Calculated properties

When PF₃ adsorbed on Al/Ru-terminated RuAl(110) (lateral cell area: 1.01 nm²) is calculated with rev-vdW-DF2 (remark: not checked against measurements), the coverage-averaged adsorption energy at 1.0/nm², per adsorbate, negative when stable is -2.05 eV, the coverage-averaged adsorption energy at 2.0/nm², per adsorbate, negative when stable is -2.09 eV, the coverage-averaged adsorption energy at 3.0/nm², per adsorbate, negative when stable is -2.10 eV, the coverage-averaged adsorption energy at 3.9/nm², per adsorbate, negative when stable is -2.08 eV, the coverage-averaged adsorption energy at 4.9/nm², per adsorbate, negative when stable is -1.95 eV and the coverage-averaged adsorption energy at 5.9/nm², per adsorbate, negative when stable is -1.70 eV. We ran RPBE//rev-vdW-DF2 on the H-transfer step from adsorbed CNH₂ to the Co(0001) surface, CNH₂* → CNH* + H* (remark: not checked against measurements) and found that its ΔE_rxn (species adsorbed separately) is 0.19 eV. We ran r2SCAN with half a core hole on the mean spectrum of 8 random O atoms in amorphous indium gallium oxide with an atomic In:Ga ratio of 1:1 (melt-quench model no. 4, without defects, 1 eV smearing, energy calibration from the experimental ZnO peak position) (remark: such values missed their lab check; a learned potential made the glass) and found that its leading-edge position of the O K-edge XAS at σ_abs = 0.25 Mb is 531.94 eV, its O K-edge XAS intensity-weighted average energy (IWAE, 528–548 eV) is 538.81 eV, its location of the 1st of 2 maxima in the O K-edge absorption cross-section is 533.8 eV and its O K-edge absorption peak energy (2nd of 2 peaks) is 538.2 eV. When gaseous Zn(OH)(iPr-amd) (name: (N,N'-diisopropylacetamidinato)(hydroxo)zinc) is calculated with ωB97M-V without VV10//ωB97X-D3(BJ), the dipole moment μ is 4.35 D.